First-principles data

Compound  System  Method  Remark  Result
amorphous HfO2 with 6.7 OH per nm²  diethylzinc adsorbed on a full inhibitor layer of butanethiol (bound by BuSH + OH* → C4H9S* + H2O; 3.3 per nm²), less one molecule per cell,, 1.19 nm² cell, gas at 10 Pa  transition-state theory on rev-vdW-DF2//r2SCAN+rVV10  not checked against measurements; one patch of a glass that a learned potential made; with estimated vibrations  log10 of the equilibrium fractional coverage by the intact molecule, ignoring reactions (250 °C) -8.5
amorphous InGaZnO4 film surface with an areal OH density of 6.9/nm²  bis(ethylbenzene)molybdenum adsorbed, 1.16 nm² supercell, gas pressure 10 Pa  transition-state theory on r2SCAN+rVV10  not checked against measurements; an electron probably moves on adsorption; one patch of a glass that a learned potential made; the slab has a lower form  log10 of the equilibrium fractional coverage by the intact molecule, ignoring reactions (250 °C) -2.3
model Ru native oxide: disordered RuO2 overlayer on Ru(0001), 3.8 OH per nm²  tricarbonyl(trimethylenemethane)ruthenium adsorbed on a full inhibitor layer of 3-hexyne (bound by hexyne → C6H10*; 0.6 per nm²), 1.57 nm² supercell, gas pressure 10 Pa  transition-state theory on r2SCAN+rVV10  not checked against measurements; one patch of a glass that a learned potential made; with estimated vibrations  log10 of the equilibrium fractional coverage by the intact molecule, ignoring reactions (250 °C) -4.8
β-Si3N4(0001) with 6.0 OH and 6.0 NH per nm², carrying the product of O-H* + Mo(NtBu)2(NMe2)2 → O-Mo(NtBu)2(NMe2)* + HNMe2  H2 adsorbed, 1.50 nm² cell, gas at 10 Pa  transition-state theory on optB88-vdW//r2SCAN+rVV10  not checked against measurements; the precursor's own reaction is doubtful; the slab has a lower form  log10 of the equilibrium fractional coverage by the intact molecule, ignoring reactions (250 °C) -7.5
clean (100) surface of TiN  dicarbonyl(cyclopentadienyl)(ethyl)ruthenium adsorbed on a full inhibitor layer of acetic acid (bound by AcOH → C2H3O2* + ½ H2; 5.6 per nm²), less one molecule per cell,, 1.78 nm² supercell, gas pressure 10 Pa  transition-state theory on r2SCAN+rVV10  not checked against measurements; with estimated vibrations  log10 of the equilibrium fractional coverage by the intact molecule, ignoring reactions (250 °C) -2.9
hydroxylated monoclinic ZrO2(-111), with 4.5 bridging OH per nm², carrying the product of O-H* + Ru(cymene)(chd) → O-Ru(cymene)(chd·H)*  H2 adsorbed, 1.33 nm² cell, gas at 10 Pa  transition-state theory on r2SCAN+rVV10  not checked against measurements  log10 of the equilibrium fractional coverage by the intact molecule, ignoring reactions (250 °C) -8.7
bare Mo(110) slab  MoCl5 adsorbed on a full inhibitor layer of (dimethylamino)dimethyl(octyl)silane (bound by SiMe2(nOct)(NMe2) → SiC12H28N* + ½ H2; 2.6 per nm²), 1.54 nm² supercell, gas pressure 10 Pa  transition-state theory on optB88-vdW//r2SCAN+rVV10  not checked against measurements; each molecule is taken to wait as the bound ion; the adsorbed precursor is ionized, so this holds only at about one per cell; with estimated vibrations  log10 of the equilibrium fractional coverage by the intact molecule, ignoring reactions (400 °C) 0.0
bare cubic TaN(100), distorted  (benzene)(1,3-cyclohexadiene)ruthenium adsorbed, 1.54 nm² supercell, gas pressure 10 Pa  transition-state theory on r2SCAN+rVV10  not checked against measurements; a structure isn't fully relaxed; crowded by its periodic images; the adsorbed molecule has a nearly broken bond; the ideal slab's distortion is peculiar to this cell  log10 of the equilibrium fractional coverage by the intact molecule, ignoring reactions (250 °C) 0.0
(101)-oriented α-cristobalite SiO2 with single ≡Si–OH groups at a surface concentration of 4.9 nm⁻²  tetrakis(ethylmethylamido)hafnium adsorbed, 1.63 nm² supercell, gas pressure 10 Pa  transition-state theory on HSE06-D3(BJ)//r2SCAN+rVV10  not checked against measurements  log10 of the equilibrium fractional coverage by the intact molecule, ignoring reactions (250 °C) -4.9
amorphous Al2O3 with 7.2 OH per nm²  MoCl5 adsorbed on a full inhibitor layer of FC6H4NH2 (bound by FC6H4NH2 + OH* → C6H5NF* + H2O; 3.6 per nm²), 1.11 nm² cell, gas at 10 Pa  transition-state theory on optB88-vdW//r2SCAN+rVV10  not checked against measurements; one patch of a glass that a learned potential made; the adsorbed precursor is ionized, so this holds only at about one per cell; the slab has a lower form; with estimated vibrations  log10 of the equilibrium fractional coverage by the intact molecule, ignoring reactions (400 °C) -5.8
bare Cu(111) slab  HfCl4 adsorbed on a full inhibitor layer of butanoic acid (bound by nPrCOOH → C4H7O2* + ½ H2; 6.1 per nm²), less one molecule per cell,, 1.48 nm² supercell, gas pressure 10 Pa  transition-state theory on optB88-vdW//r2SCAN+rVV10  not checked against measurements; it binds more strongly between the inhibitors; rates may be too high at low temperature; with estimated vibrations  log10 of the equilibrium fractional coverage by the intact molecule, ignoring reactions (250 °C) -9.0
a-WO3 surface (4.1 OH nm⁻²) representing the native oxide of tungsten  MoCl5 adsorbed on a full inhibitor layer of ethanol (bound by EtOH + OH* → C2H5O* + H2O; 3.4 per nm²), 1.46 nm² supercell, gas pressure 10 Pa  transition-state theory on rev-vdW-DF2//r2SCAN+rVV10  not checked against measurements; one patch of a glass that a learned potential made; with estimated vibrations  log10 of the equilibrium fractional coverage by the intact molecule, ignoring reactions (400 °C) -7.5